Calculated properties

At the r²SCAN level, an O atom (bonded to 3 In and 1 Ga; 3.63 Å from the defect) at interstitial H (charge +1; as a hydroxyl; nearest metals In at 2.7 Å, In at 2.8 Å, In at 2.8 Å, In at 3.0 Å and In at 3.0 Å) in amorphous oxide of In and Ga in the atomic ratio 3:1 (remark: such values missed their lab check; a learned potential made the glass; includes a lasting rearrangement of the glass) shows a ¹⁷O quadrupole coupling constant (C_Q) of 1.61 MHz and a quadrupolar asymmetry of 0.44.

According to RPBE//r2SCAN+rVV10, α-cristobalite SiO2(101) with 4.9 F per nm², after replacing 1.2 O per nm² by 2 F each (1.63 nm² cell) has a modification-induced vacuum level shift, measured against the potential deep inside the slab of 0.06 eV.

At the PBEsol ΔSCF on r2SCAN+rVV10 geometries level, a surface Hf atom (bonded to 4 O and 2 F, and to Cl of the adsorbate; 0.9 Å below the adsorbate-free surface's top heavy atom) beside reacted SiMe3Cl (split into C3H9Si (on O) and Cl (on Hf)) on fluorinated monoclinic HfO2(001), with 7.6 bridging F per nm² (coverage 0.95 per nm²) (remark: its lab check passed, but had no case like this; one of several forms of this termination; the surface is metastable, as it has a lower form; other products may be lower; less sure for a transition metal in a compound) shows a Hf 4f7/2 BE shift from the substrate signal of 0.45 eV.

At the r²SCAN level, a defect complex of an O vacancy and 2 N substituted for 2 adjoining O in the vicinity of the a-SiO2–a-InGaZnO4 interface (structural model 2) (0.5 Å into the a-InGaZnO4 from interface 1) (remark: one site in one model; the glass itself may hold the carrier; the same calculation in HSE06 missed its lab check) shows a thermodynamic transition level ε(+1/0) relative to the valence band maximum of amorphous InGaZnO4 of 0.97 eV.

According to ωB97X-D3(BJ), gaseous SiHCl3⁻ (doublet, anion of: trichlorosilane (TCS)) has a lowest Hirshfeld atomic spin density among the Cl atoms of 0.06 and a highest Cl Hirshfeld spin population of 0.17.

According to ωB97M-V//ωB97X-D3(BJ) (ωB97X-V for some structures), the gas-phase ligand exchange MoCl5 + SiH2Cl2 → MoHCl4 + SiHCl3 has an Eckart tunneling correction factor for the highest transition state at 100 °C of 1, an Eckart tunneling correction factor for the highest transition state at 200 °C of 1, an Eckart tunneling correction factor for the highest transition state at 300 °C of 1 and an Eckart tunneling correction factor for the highest transition state at 400 °C of 1.

According to transition-state theory on PBE0-D3(BJ), the gas-phase reaction Be(NEt2)2 → Be(NHEt)(NEt2) + C2H4 (remark: not checked against measurements) has a log10 of the high-pressure-limit rate constant in s⁻¹ at 200 °C of -17.9, a log10 of the high-pressure-limit rate constant in s⁻¹ at 300 °C of -12.4 and a log10 of the high-pressure-limit rate constant in s⁻¹ at 400 °C of -8.5.

At the r2SCAN-D4//PBE0-D3(BJ) level, the gas-phase reaction SiCl3(NHiPr) → SiCl3(NH2) + propene (remark: not checked against measurements) shows a ΔrH(298 K) of 74.2 kJ mol⁻¹.

At the HSE level, a C–vacancy defect pair (C(O)–V(O)) in ordered Hf0.5Zr0.5O2 (space group Pc) (atomically ordered alloy, global-minimum geometry for each charge state q) (remark: not checked against measurements) shows a lowest principal value of the force dipole tensor at defect charge q = -2, Fermi level at the top of the valence band (positive when it dilates the crystal) of 3.6 eV, an intermediate principal component of the defect elastic dipole in charge state -2, Fermi energy at the valence-band maximum, positive for a defect that expands the host of 7.3 eV and a P_max(q = -2, EF = E_VBM), largest eigenvalue of the elastic dipole tensor (positive = expansion) of 13.9 eV.

At the r²SCAN level, Mg at an W site in a-W2C (averaged over the different sites) (remark: not checked against measurements; a learned potential made the glass) shows an E_f of the substitutional defect relative to bulk Mg and bulk W of 0.11 eV.

At the a collision-limit estimate on r2SCAN-D4//PBE0-D3(BJ) level, the gas-phase reaction La(OMe)3 → La(OMe)2 + OMe (remark: not checked against measurements) shows a log10(k∞,max/s⁻¹) at 200 °C of -29.1, a log10(k∞,max/s⁻¹) at 300 °C of -20.9 and a log10(k∞,max/s⁻¹) at 400 °C of -15.1.

According to r²SCAN, O interstitial in a TiN(001)/amorphous ZrO2/TiN(001) stack with 5.2 additional O per nm² (1.7 Å from the outermost atomic plane of the electrode at interface 2, 8.6×10¹³ cm⁻²) (remark: one site in one model; includes a wider rearrangement of the stack; not checked against measurements) has a defect formation energy for electrons exchanged with the electrode Fermi level, with respect to O2 molecules of -1.63 eV.

According to r2SCAN + Kubo-Greenwood on PBEsol geometries, non-crystalline Al3Zr (melt-and-quench structure, atoms held fixed) (remark: this method missed its lab check on glasses; a learned potential made the glass) has a residual resistivity of 165 μΩ cm.

According to r²SCAN, a Ga atom (neighbours O at 1.84, 1.86, 1.86 and 1.87 Å; nearest metal Zn at 3.00 Å; 4.69 Å from the defect) at an O vacancy (charge +1; the missing O was bonded to 1 Ga and 2 Zn; nearest metals Zn at 1.5 Å, Zn at 1.8 Å, Ga at 2.9 Å, Zn at 3.0 Å and Zn at 3.5 Å) in amorphous oxide of Ga and Zn in the atomic ratio 1:5 (remark: not checked against measurements; a learned potential made the glass; it may ionize in a larger cell; this method's Ga and In couplings were 30 to 70% too small in two measured radicals; the isotropic part lacks core polarization; this form is never the stable one in HSE06) has an isotropic hyperfine parameter for ⁶⁹Ga of 182 MHz, a principal value of A(⁶⁹Ga) with the smallest magnitude of 176 MHz, a ⁶⁹Ga hyperfine principal value (intermediate in magnitude) of 176 MHz and a largest-magnitude principal value of the ⁶⁹Ga hyperfine tensor of 194 MHz.

At the r²SCAN level, an In atom (with a share of the trapped electrons; neighbours O at 2.14, 2.18, 2.18 and 2.59 Å; nearest metal Zn at 2.64 Å; 2.88 Å from the defect) at an O vacancy holding one H (charge -1; as H on metal; the missing O was bonded to 1 Ga and 2 Zn; nearest metals Ga at 1.8 Å, Zn at 2.1 Å, Zn at 2.6 Å, In at 2.9 Å and Ga at 3.1 Å) in amorphous InGaZnO4 of low density (5.53 g/cm³) (remark: not checked against measurements; a learned potential made the glass; the structure isn't a minimum in HSE06; it may ionize in a larger cell; metals trap two of the electrons, and in HSE06 such forms are almost never as stable as charge +1; includes a lasting rearrangement of the glass; without the cell's charged background, about 0.2 eV higher per unit of positive charge; with the core hole its sign may differ) shows an initial-state In 1s core-level binding energy shift relative to the In average in the defect-free film of -0.06 eV and an initial-state In 1s core-level binding energy shift relative to the same atom in the defect-free structure of 0.03 eV.

At the PBE0-D3(BJ) on r2SCAN+rVV10 geometries level, one H2O molecule in fluorosilicate glass (SiOF) with 7% F (modelled as Si36F8O68) (remark: not checked against measurements; the glass is a bond-switching model) shows a solution energy at the most stable site (relative to the free gas, negative if bound, median of 5 cells) of -0.43 eV.

According to PBE0-D3(BJ), the gas-phase reaction Ga(vinyl)Cl2 → GaCl2 + vinyl has a d(Ga-C) to the leaving ligand in the reactant of 1.915 angstrom, a total WMBO to the leaving ligand of 0.89, a relaxed force constant of the bond that breaks of 272 N/m, a Σq_Bader over the atoms of the leaving ligand, reactant state of -0.32 e and a vertical electronic dissociation energy (unrelaxed fragments) of 364 kJ mol⁻¹.

At the TASK level, a Ge-O• centre near the interface of GeO2 on Ge(001), model 2 (4.3 Å into the a-GeO2 from interface 2) (remark: one site in one model; one charge is only metastable; the same calculation in HSE06 missed its lab check) shows a 0/-1 trap level above the germanium valence band edge of -1.29 eV.

According to GGA-PBEsol, Ba2Pd (space group Pnma) (r2SCAN-optimized geometry with lattice parameters b < a < c) has a ballistic-limit conductance per cross-sectional area, current crossing the (111) plane of 0.220 ×10¹⁵ S/m².

According to r2SCAN+rVV10//rev-vdW-DF2, F adatom on the Rh(111) surface with an initial N areal density of 6.0 nm⁻² (slab area 1.01 × 10⁻¹⁴ cm² per cell) (remark: the same calculation in rev-vdW-DF2 missed its lab check on clean surfaces; the layer has a lower arrangement that the search missed; the slab's lower magnetic state isn't used) has an adsorption energy, with more negative values meaning stronger binding of -3.43 eV and a change in E_ads with respect to the pristine surface (positive = less strongly bound) of 0.32 eV.

According to r²SCAN, an O atom (bonded to 1 In and 2 Ga; 3.96 Å from the defect) at interstitial H (charge -1; as H on metal; nearest metals Ga at 1.5 Å, In at 2.3 Å, In at 2.9 Å, In at 3.1 Å and In at 3.3 Å) in non-crystalline In–Ga–Zn oxide with [In]:[Ga]:[Zn] = 2:1:1 (remark: such values missed their lab check; a learned potential made the glass; usually not the lowest form at this charge; includes a lasting rearrangement of the glass) has a ¹⁷O quadrupole coupling constant (C_Q) of 4.08 MHz and a quadrupolar asymmetry of 0.48.

According to r²SCAN, GaN (P63mc) with Zn on 1.39% of the Ga sites (6.1×10²⁰ cm⁻³) (periodic array of neutral dopants, at the undoped r2SCAN lattice, no spin-orbit coupling) (remark: not checked against measurements) has a M_rms·V_cell for dopant scattering of holes (q = 0.40 Å⁻¹, states 0.08 eV from Ev) of 71 eV Å³.

At the r2SCAN+rVV10 level, P42/nmc-phase Hf0.5Zr0.5O2 whose cation sites are 12.5% Yb and whose O sites are 3.12% vacant, the vacancies compensating the dopant (zero pressure, one Hf14Zr14Yb4O62 SQS) (remark: not checked against measurements; the tetragonal cell is distorted, and is tetragonal only on average) shows an average high-frequency dielectric constant ε∞ of 4.81.

According to r2SCAN+rVV10, wurtzite GaN with Zn on 12.5% of the cation sites and Zr on 12.5% of the cation sites (stress-free, one quasi-random Ga36Zn6Zr6N48 cell, uniform polarization reversal through the layered hexagonal structure) (remark: not checked against measurements) has a polarisation switching barrier of 310.9 meV per formula unit, an energy of the switched state relative to the initial state, with the dopant sites unchanged of -4.1 meV per formula unit and a half of the polarisation reversal 2P_s along the c-axis of 123.4 μC cm⁻².